DFT results

CsAuF6 (space group R-3m), (11-20) surface, 8.1 Å film / r²SCAN / electron affinity: 6.30 eV
AgZnInSe3(010) surface (space group #8), 4.1 Å film / BEEF-vdW / electron affinity: 4.19 eV
InPS2Se2 (space group C2), (100) surface, 5.9 Å film / DFT-LDA / electron affinity: 4.63 eV
RaO, (11-20) film, about 12 Å thick / GGA-PBEsol / electron affinity: 0.98 eV
CaAl2Se4, (100) film, about 7 Å thick (on the ordered crystal's own axes) / r²SCAN / electron affinity: 2.95 eV
Ti2N2S(010) surface (space group #36), 8.9 Å film / r²SCAN / electron affinity: 3.90 eV
CaO2(010) surface (space group #33), 7.2 Å film / SCAN / electron affinity: 1.28 eV
LaBS3(100) surface (space group #11), 5.0 Å film / GGA-PBEsol / electron affinity: 3.76 eV